Calculated properties

According to r²SCAN+rVV10, the band of the scissor of CH2 bonded to two C (one mode per cell) at the reacting site before the step O-Ru(EtCp)* + N2H4 → O-Ru(NHNH2)* + EtCpH (earlier: Ru(EtCp)(dmpd) binds at O-H and loses dmpd as Hdmpd; dmpd = 2,4-dimethylpentadienyl) on (101) surface of α-cristobalite SiO2 with 4.9 Q³ silanols/nm² (supercell cross-section 1.6 nm²) (remark: such values missed their lab check in r2SCAN+rVV10) has a harmonic wavenumber of 1462 cm-1.
According to r²SCAN+rVV10, the band of the antisymmetric N-H stretch of NH2 bonded to Hf (the higher in wavenumber of 2 such; one mode per cell) at the reacting site before the step N-HfCl(NH2)2* + NH3 → N-Hf(NH2)3* + HCl (earlier: HfCl4 binds at N-H and loses Cl as HCl, then NH3 replaces the grafted group's Cl with NH2, releasing HCl (twice)) on β-Si3N4(0001) with NH2 and NH coverages of 6.0 and 6.0 nm⁻² (supercell cross-section 1.5 nm²) (remark: such values missed their lab check in r2SCAN+rVV10) has a harmonic wavenumber of 3583 cm-1, an anharmonic wavenumber (Morse estimate) of 3423 cm-1 and a harmonic wavenumber with D in place of H of 2639 cm-1.
According to r2SCAN, Be_Ga–S_N in GaN (gallium nitride) (charge 0, Cs symmetry, local vibrational mode: the 2nd highest of 5, in a phonon gap) (remark: its lab check passed, but had no case like this) has a harmonic wavenumber of 461 cm-1 and a harmonic wavenumber (¹⁵N in place of ¹⁴N at an N 1.76 Å from the defect's Be) of 457 cm-1.
According to PBEsol at r²SCAN's lattice, C_O–C_O in ferroelectric orthorhombic hafnium oxide (charge -2, at a 3-fold site of O and a 4-fold site of O, C1 symmetry, local vibrational mode: the 2nd highest of 2, an asymmetric Hf-C-Hf stretch) (remark: its lab check passed, but had no case like this; may lie within the host's longitudinal optical band) has a harmonic wavenumber of 798 cm-1.
According to rev-vdW-DF2, the band of the symmetric B-H stretch of BH2 bonded to Ge (one mode per cell) at the reacting site after the step BH3(g) → BH2* + H* (at two bonded surface atoms (bare Ge and bare Ge)) on otherwise hydrogen-terminated Si(110) surface (supercell cross-section 1.3 nm²) (remark: the product may have lower forms) has a harmonic wavenumber of 2515 cm-1.
According to r²SCAN+rVV10, a gain peak (mostly the O-H stretch of OH bonded to Al and In) in the infrared difference spectrum (after less before, reacting groups only, field normal to the surface, 20 cm-1 line width) of the step O-H* + O-AlCl2* → (O)2AlCl* + HCl (earlier: AlCl3 monomer binds at O-H and loses Cl as HCl) on InGaZnO4 (amorphous, surface OH: 6.9 nm⁻²) (supercell cross-section 1.2 nm²) (remark: such values missed their lab check in r2SCAN+rVV10; one small patch, and a learned potential made the glass; other bonds also changed, which the equation doesn't show; the product may have lower forms) has a harmonic wavenumber of 3831 cm-1.
At the r²SCAN+rVV10 level, the band of the bend of OH bonded to two Al and Ti (mixed with the bend of OH bonded to two Al; the 4th highest in wavenumber of 4 such; one mode per cell) at the reacting site after the step O-SiMe3* + TiCl4 → O-TiCl3* + SiMe3Cl (earlier: SiMe3(NMe2) binds at O-H and loses NMe2 as HNMe2) on hydroxylated α-Al2O3(0001) slab bearing 15.3 bridging OH per square nanometer of surface (supercell cross-section 1.4 nm²) (remark: such values missed their lab check in r2SCAN+rVV10; the product may have lower forms) shows a harmonic wavenumber of 872 cm-1.